## monoclinic In4Sn5 intermetallic in C2/m, no. 12
GGA-PBEsol results
lowest optical phonon at the zone centre (negative if imaginary): 35.47 cm⁻¹

## monoclinic YAu3Ga2 intermetallic in C2/m, no. 12
MACE-MPA-0 (machine-learned potential) results
lowest optical phonon at the zone centre (negative if imaginary): 36.88 cm⁻¹

## tetragonal VW8 intermetallic in I4/mmm, no. 139
GGA-PBEsol results
lowest optical phonon at the zone centre (negative if imaginary): 123.8 cm⁻¹

## trigonal AgCu4Al3 intermetallic in P3m1, no. 156
EAM (force field) results
lowest optical phonon at the zone centre (negative if imaginary): 34.02 cm⁻¹

## trigonal scandium zirconium nitride Sc2Zr3N4 in P-3m1, no. 164
MACE-MPA-0 (machine-learned potential) results
lowest optical phonon at the zone centre (negative if imaginary): 67.59 cm⁻¹

## tetragonal barium cobalt nickel phosphide BaCoNiP2 in I-4m2, no. 119
GGA-PBEsol results
lowest optical phonon at the zone centre (negative if imaginary): 100.7 cm⁻¹

## CoPtGe4 in R-3m
PET-OMat-S (machine-learned potential) results
lowest optical phonon at the zone centre (negative if imaginary): 63.30 cm⁻¹

## monoclinic silver gallium sulfide Ag2GaS3 in Cc, no. 9
PET-OMat-S (machine-learned potential) results
lowest optical phonon at the zone centre (negative if imaginary): 36.53 cm⁻¹

## tetragonal ScCuOS in P4/nmm, no. 129
r²SCAN results
lowest optical phonon at the zone centre (negative if imaginary): 31.21 cm⁻¹

## tetragonal hafnium iron nickel silicide HfFeNiSi2 in I-4m2, no. 119
GGA-PBEsol results
lowest optical phonon at the zone centre (negative if imaginary): 138.2 cm⁻¹

## trigonal CdZn2Se2Te in P3m1, no. 156
Stillinger-Weber (force field) results
lowest optical phonon at the zone centre (negative if imaginary): 53.44 cm⁻¹

## ZrTiNb2N4 in P3m1
PET-OMat-S (machine-learned potential) results
lowest optical phonon at the zone centre (negative if imaginary): 102.2 cm⁻¹

## tetragonal scandium aluminum germanide ScAlGe in P4/nmm, no. 129
PET-MAD-S 1.6 (machine-learned potential) results
lowest optical phonon at the zone centre (negative if imaginary): 82.87 cm⁻¹

## tetragonal yttrium zirconium germanide YZrGe in I4/mmm, no. 139
GGA-PBEsol results
lowest optical phonon at the zone centre (negative if imaginary): 97.82 cm⁻¹

## tetragonal Mg4Zr5 intermetallic in I4/mmm, no. 139
EAM (force field) results
lowest optical phonon at the zone centre (negative if imaginary): 118.6 cm⁻¹

## trigonal calcium lanthanum palladium arsenide CaLaPd2As2 in P-3m1, no. 164
GGA-PBEsol results
lowest optical phonon at the zone centre (negative if imaginary): 55.88 cm⁻¹